PBEsol ΔSCF on r²SCAN+rVV10 geometries run on uncovered (110) face of tungsten, surface W atom (bonded to H and 10 W; level with the adsorbate-free surface's top heavy atom; one of 2 alike) beside reacted SiH4 (split into SiH3 (on W) and H (on W)), coverage 0.88 per nm² (remark: its lab check passed, but had no case like this; other products may be lower) finished: binding energy of the W 4f7/2 photoemission line (zero at the Fermi level, calibrated using one measured line) = 31.19 eV, W 4f7/2 binding energy shift relative to the substrate peak = -0.20 eV
r²SCAN molecular dynamics run on SiO₂, Si recoil, α-quartz structure, bonded to 4 O, 180-atom cell at 0 K, kicked along [0.5 0.5 -1 -0.51], 36° from pointing at a bonded neighbour, on a line that passes 0.7 Å from the O atom 3.4 Å ahead, one trajectory after a recoil of 39.1 eV finished: final number of oxygen vacancies (V_O) = 0.00, final number of silicon vacancies (V_Si) = 0.00, final N_int + N_off-site + N_antisite = 14, number of replacement atoms (excluding antisites) = 0.00, distance between the initial and final positions of the primary knock-on atom (PKA) = 1.0 angstrom
LAK on r²SCAN geometries run on InGaZnO₄ (amorphous, low density, 5.53 g/cm³), Zn atom (bonded to 3 O and 1 H; to 4 O without the defect; 1.72 Å from the defect) at an O vacancy holding one H (charge -1; as H on metal; the missing O was bonded to 1 In, 1 Ga and 2 Zn; nearest metals Ga at 1.9 Å, Zn at 2.0 Å, In at 2.2 Å, Zn at 2.7 Å and Ga at 3.5 Å) (remark: such values missed their lab check; a learned potential made the glass; it may ionize in a larger cell; metals trap two of the electrons, and in HSE06 such forms are almost never as stable as charge +1; the sign means little, as η is near 1) finished: ⁶⁷Zn quadrupole coupling constant (C_Q) = 17.1 MHz
HSE06 run on c-Si, interstitial iron complexed with a substitutional aluminum atom, charge +1, spin 2, about Cs symmetry, nucleus: Al with 4 Si at 2.37 to 2.51 Å and 1 Fe at 2.45 Å, part of the defect, 2.45 Å from the atom with the most spin (remark: the isotropic part lacks core polarization) finished: aluminum-27 A-tensor principal value closest to zero = -2.27 MHz, intermediate-magnitude principal component of A(²⁷Al) = -5.59 MHz, ²⁷Al principal hyperfine constant Aii (largest in magnitude) = -8.34 MHz